Computed values

With HSE06 hybrid DFT, we obtain for L21 Co2MnSi a net spin moment of the cell of 40.45 μB and a largest spin moment on one atom of 3.460 μB. As measured, Co2MnSi (Fm-3m) has an ordered moment of 3.57 μB (Heusler, for Mn). With GGA-PBEsol, we obtain for substitutional Mn on the Cd site (site 4 of 5) in triclinic cadmium mercury telluride (Cd5HgTe6) (space group P1, No. 1) (1 in 10) a net spin moment of the cell of 5 μB and a largest spin moment on one atom of 4.279 μB. Calculations on Ru substituting for V in zircon-type LuVO4 (space group I41/amd) (1 in 6) with GGA-PBEsol yield a net spin moment of the cell of 1 μB and a largest spin moment on one atom of 0.470 μB. Calculations on substitutional Ta on the Mg site in CaIrO3-type GeMgO3 (1 in 6) with GGA-PBEsol (remark: doubtful) yield a net spin moment of the cell of 0.332 μB and a largest spin moment on one atom of 0.081 μB. Calculations on Hf substituting for Cu in CuAlTe2 (space group I-42d) (1 in 10) with HSE12s yield a net spin moment of the cell of 3 μB and a largest spin moment on one atom of 1.198 μB. Calculations on a neutral He interstitial in LiCaUF8 (space group I-4) (33-atom cell) with GGA-PBEsol yield a net spin moment of the cell of 3 μB and a largest spin moment on one atom of 0.853 μB. Calculations on a neutral Al-on-Sb antisite in Ga3AlP3Sb (space group Pmm2) (32-atom cell) with HSE06 hybrid DFT (remark: doubtful) yield a net spin moment of the cell of 0.000 μB. With GGA-PBEsol, we obtain for a neutral O vacancy (site 1 of 2) in K4RhO5 (space group I4) (30-atom cell) a net spin moment of the cell of 8.901 μB and a largest spin moment on one atom of 1.357 μB. Calculations on substitutional S on the Br site (site 1 of 3) in monoclinic C6NH6Br3 (space group P2_1/m, No. 11) (1 in 6) with r2SCAN+rVV10 yield a net spin moment of the cell of 1 μB and a largest spin moment on one atom of 0.377 μB. With r2SCAN meta-GGA, we obtain for substitutional Fe on the Si site in alpha-cristobalite O2Si (12.5% Fe) a net spin moment of the cell of 4 μB and a largest spin moment on one atom of 3.084 μB. Calculations on V substituting for Mg in NiAs-type MgTe (space group P63/mmc) (1 in 36) with GGA-PBEsol yield a net spin moment of the cell of 3 μB and a largest spin moment on one atom of 2.640 μB. Calculations on a neutral vacancy on the In sublattice (next to 4 P) in trigonal Al6As3In2P5 (space group P3m1, No. 156) (64-atom cell) with DFT-LDA (remark: doubtful: the moment doesn't fit the electron count, so bands are partly filled on this k-mesh) yield a net spin moment of the cell of 0.778 μB and a largest spin moment on one atom of 0.556 μB.